DFT results

When ReTaV (space group Imma) (+1% strain applied along the [001] axis) is calculated with DFT-PBE, the computed band gap is 0.00 eV.

When cubic Ag2O (-0.8% strain applied along the [110] axis) is calculated with DFT-PBE, the computed band gap is 0.00 eV. Experimentally, unstrained Ag2O (Pn-3m) has a band gap of 1.2 eV (300 K).